First-principles data

When V grown pseudomorphically on Hf(0001) (film thickness 1 ML) is calculated with r2SCAN+rVV10 (remark: the slab's magnetism may be an artefact), the work function is 3.38 eV, the shortest bond from the contact layer to a substrate Hf atom is 2.76 Å, the absolute Hirshfeld spin moment per atom of the top layer is 2.55 Bohr magnetons and the top-layer d-band center, ε_d − E_F is 0.96 eV.
We ran r2SCAN+rVV10 on an inhibitor layer of 2,2,6,6-tetramethyl-3,5-heptanedione (enol) (bound by Hthd → C11H19O2* + ½ H2) on clean copper (111) surface (surface cell area 1.48 nm², 0.7 molecules nm⁻²) and found that its work function is 3.80 eV.
We ran rev-vdW-DF2//r2SCAN+rVV10 on initially bare Al(111), after adsorbing 3.6 Br per nm² (0.83 nm² cell) (remark: r2SCAN+rVV10 missed its lab check on level shifts) and found that its work function is 5.07 eV and its Φ(modified) − Φ(unmodified) is 0.83 eV.
We ran PBEsol on rescaled r2SCAN geometries on a freestanding 1.11-nm-thick (111)-oriented thin film of Ir (iridium) (Fm-3m) (5 atomic planes, ordered array of 7.8 H adatoms per nm² on the upper surface) (remark: this method missed its lab check on elements' work functions) and found that its work function Φ averaged over both faces is 5.57 eV.
We ran rev-vdW-DF2 on an adlayer of dmap on Ni-terminated δ-Ni2Si(100) (axes b < a < c) (1.57 nm² cell, dmap: 1-dimethylamino-2-propoxide) (remark: a forced packing, past saturation) and found that its work function at an adsorbate density of 3.8 nm⁻² is 3.25 eV and its Δq_Bader per adsorbate (mean, negative for electron gain) at 3.8 nm⁻² is -0.69 e.
We ran r2SCAN+rVV10 on one Pt atom on free-standing graphene with a divacancy whose 4 rim atoms are replaced by N and O in turn (where it lands, in a periodic sheet of 70 atoms) and found that its electron work function at the surface on the atom's side is 4.14 eV.
We ran PBEsol on rescaled r2SCAN geometries on a free-standing 0.83 nm diameter [2-1-10] nanowire of MoP (P-6m2) (12 atoms per repeat, as Mo6P6) (remark: this method missed its lab check on elements' work functions) and found that its work function is 4.22 eV.
We ran r2SCAN+rVV10 on an inhibitor layer of butanethiol (bound by BuSH → C4H9* + S* + ½ H2) on clean tungsten (110) surface (surface cell area 1.48 nm², 0.7 molecules nm⁻²) (remark: the first product reacted further; this form may be reached only by further steps) and found that its work function is 4.35 eV.
When initially unpassivated platinum (111) surface with bromine adsorbed to an areal density of 11.2 atoms/nm² (cell area 0.80 nm²) is calculated with r2SCAN+rVV10 (remark: a rebuilt layer, which a real surface needn't reach; r2SCAN+rVV10's magnetism here may be an artefact; this method missed its lab check on level shifts), the work function is 6.58 eV and the Φ(modified) − Φ(unmodified) is 0.79 eV.
We ran rev-vdW-DF2 on Si-terminated NiSi2(111) with an adlayer of NH (A = 1.15 nm²) (remark: the surface itself rearranges) and found that its work function at an adsorbate density of 12.2 nm⁻² is 4.32 eV and its Δq_Bader per adsorbate (mean, negative for electron gain) at 12.2 nm⁻² is -1.38 e.
When ruthenium (0001) substrate carrying an adsorbed layer of atomic aluminum (A = 1.02 nm²) is calculated with rev-vdW-DF2, the work function at an adsorbate density of 1.0 nm⁻² is 4.90 eV, the Δq_Bader per adsorbate (mean, negative for electron gain) at 1.0 nm⁻² is 1.02 e, the work function at an adsorbate density of 9.8 nm⁻² is 4.57 eV, the Δq_Bader per adsorbate (mean, negative for electron gain) at 9.8 nm⁻² is 0.82 e, the work function at an adsorbate density of 11.8 nm⁻² is 4.60 eV and the Δq_Bader per adsorbate (mean, negative for electron gain) at 11.8 nm⁻² is 0.79 e.
We ran PBEsol on rescaled r2SCAN geometries on a freestanding 0.42-nm-diameter nanowire oriented along the [111] direction of NiAl (nickel monoaluminide) (Pm-3m) (6 atoms per unit cell, composition Al3Ni3) (remark: this method missed its lab check on elements' work functions) and found that its work function is 4.20 eV.